Calculated properties

At the vdW-DF-cx level, Na2LuS2 (P-3m1) shows a net magnetization of 0.0 Bohr magnetons per atom. According to r2SCAN, YNb3O6 (P-62m) has a net magnetization of 0.0 Bohr magnetons per atom. According to HSE06+D3, Cd2AsI (Pmc21) has a net magnetization of 0.0 Bohr magnetons per atom. At the r2SCAN+U level, Ba3CdCo2O6 (C2) shows a net magnetization of 0.0 Bohr magnetons per atom. According to r2SCAN, Zn2Ge3O8 (P4332) has a net magnetization of 0.0 Bohr magnetons per atom. According to r2SCAN+rVV10, CaSO4 (Pmn21) has a net magnetization of 0.0 Bohr magnetons per atom. According to r2SCAN+rVV10, InPS (Pnma) has a net magnetization of 0.0 Bohr magnetons per atom. At the r2SCAN level, HfTaSb (Pnma) shows a net magnetization of 0.0 Bohr magnetons per atom. At the PBEsol level, Sc3Ta3Au4 (P4/mmm) shows a net magnetization of 0.0 Bohr magnetons per atom. At the HSE06+D3 level, triclinic NbS3 shows a net magnetization of 0.0 Bohr magnetons per atom. At the r2SCAN level, Ca5Ir3O12 (P-62m) (remark: the magnetic order is undecided) shows a net magnetization of 0.1 Bohr magnetons per atom. At the r2SCAN+rVV10 level, KMgBr3 (Pnma) shows a net magnetization of 0.0 Bohr magnetons per atom. At the HSE06 level, ErZrRuIr (F-43m) (remark: 4f moments left out) shows a net magnetization of 0.0 Bohr magnetons per atom. At the r2SCAN+rVV10 level, LiMgIrSn (F-43m) shows a net magnetization of 0.0 Bohr magnetons per atom. According to r2SCAN, TiNbB2 (Amm2) has a net magnetization of 0.0 Bohr magnetons per atom. According to r2SCAN+rVV10, RuIr2 (P63/mmc) has a net magnetization of 0.0 Bohr magnetons per atom. At the r2SCAN level, GaAl2As3 (Imm2) shows a net magnetization of 0.0 Bohr magnetons per atom. According to r2SCAN, Mg13GeO12 (R-3m) has a net magnetization of 0.0 Bohr magnetons per atom. At the r2SCAN level, NaSrCaGeN3 (C2/c) shows a net magnetization of 0.0 Bohr magnetons per atom. According to vdW-DF3-opt2, 3R-NbS2 has a net magnetization of 0.0 Bohr magnetons per atom. According to HSE06+D3, Sn9W4S23 (P3) has a net magnetization of 0.0 Bohr magnetons per atom. At the r2SCAN+U level, Ba2LaMoO6 (C2/m) shows a net magnetization of 0.0 Bohr magnetons per atom. At the r2SCAN level, Mg3TeO6 (Ia-3) shows a net magnetization of 0.0 Bohr magnetons per atom. According to r2SCAN, Hf2Re4Si5 (Ibam) has a net magnetization of 0.0 Bohr magnetons per atom.